compound & space group & case & method & result \\
\hline
Sr2CrOsO6 & R-3 & - & r2SCAN & density 7.19 g/cm³; energy above competing phases -76 meV/atom; cohesive energy 5.65 eV/atom \\
Hf4CoPd5Sn4 & P-42m & - & r2SCAN & bulk modulus 145 GPa \\
Al3AgAs2Se2 & P-4m2 & - & r2SCAN & shear modulus 27 GPa; Young's modulus 72 GPa \\
Ge3SiTe5 & P-3 & - & r2SCAN+rVV10 & density 5.69 g/cm³; energy above competing phases 6 meV/atom; cohesive energy 3.35 eV/atom; states at Fermi level 0.18 per eV per atom \\
Mo2O3 & Pbcn & - & r2SCAN & net moment 0.00 μB per atom \\
Al2Os3ReTa2 & Pn-3m & (211) facet & r2SCAN & surface energy 3.36 J/m² \\
Os2Cr2O11 & R-3m & - & r2SCAN+U+rVV10 & density 5.54 g/cm³; energy above competing phases 168 meV/atom \\
NiGaTe2 & P-6m2 & - & r2SCAN+rVV10 & density 6.49 g/cm³; energy above competing phases 43 meV/atom; cohesive energy 3.53 eV/atom; states at Fermi level 0.33 per eV per atom \\
Mn2SeS & P-6m2 & - & r2SCAN & shear modulus 35 GPa; Young's modulus 91 GPa \\
SnCo8 & I4/mmm & - & r2SCAN & energy of formation 0.10 eV per atom \\
AlMnBa2N3 & P-1 & - & r2SCAN & volume 17.0 Å³ per atom \\
Ga2Fe3Mn6Ti6Si & P-3m1 & - & r2SCAN & energy of formation -0.29 eV per atom \\
ReSi18N30H11 & P1 & - & r2SCAN & volume 10.2 Å³ per atom \\
FeNiSe4 & P2/m & - & r2SCAN & net moment 0.00 μB per atom \\
VNiCl6 & R3 & - & r2SCAN+U & shear modulus 7 GPa; Young's modulus 19 GPa \\
InCo2Sc2 & P4/mbm & double counting: fixed, bands: r2scan, kelvin: 600 & r2SCAN+DMFT at 600 K with a fixed double counting, paramagnetic & paramagnet's gap by DMFT 0.0 eV \\